First-principles data

Cs$_2$FeGaS$_4$ (C2, no. 5) (biaxial ε$_∥$ = +1.5%, (001) plane) was studied in WC, where its calculated band gap equals 0.77 eV.

Within DFT-PBEsol, PbGeSi$_2$O$_8$ (C2, no. 5) (remark: doubtful) is found to have a hole effective mass (harmonic mean over directions) of 4.401 mₑ.

Within B3PW91, Cd2AsCl (P3m1) (remark: doubtful: the run may have ended in a false, metastable or unconverged electronic or spin state) is found to have a calculated E$_g$ (direct) of 0.540 eV.

Within PBEsol0, germanium disulfide (Ibam, no. 72) is found to have a calculated E$_g$ (direct) of 3.737 eV.